Simulation summary

Crystal  Symmetry  Case  Theory  Remark  Result
LaFeSi  P4/nmm  -  DFT-r2SCAN  -  density of electronic states g(E) within roughly 0.2 eV on either side of the Fermi level 0.884 states/eV per atom
ZnO  F-43m  neutral Zn vacancy, 32-atom cell  DFT-PBE  -  average outward displacement of the defect's nearest neighbors 0.208 angstrom; maximum change in position of a host atom 0.208 angstrom
ordered Al$_{0.25}$In$_{0.75}$Se  P1  two-dimensional structure, 1L nanosheet  PBE0@PBE  doubtful  ionisation energy 6.17 eV
GaP  R$\bar{3}$m  (0001) slab, slab thickness = 19.3 Å  DFT-PBE  -  average nearest-neighbor distance 2.329 angstrom; film thickness measured between the outermost atomic centers 16.93 angstrom; shortest interatomic distance d$_{min}$ 2.232 angstrom
SnGeS3Se  P1  -  DFT-PBEsol  -  static ε$_r$ 10.3
ordered In$_{0.5}$Al$_{0.5}$N  Pna2$_1$  (010) slab, slab thickness = 13.3 Å  DFT-r2SCAN  -  ionisation energy 5.77 eV
ordered ZnSn$_{0.5}$Ge$_{0.5}$O$_3$  R3  -  DFT-HSE06  -  calculated band gap E$_g$ 3.34 eV
AlB2-type ZrB$_2$  -  $\mathrm{O_{B}}$, 1 out of 16  DFT-r2SCAN  -  ΔE$_{sub}$ 1.44 eV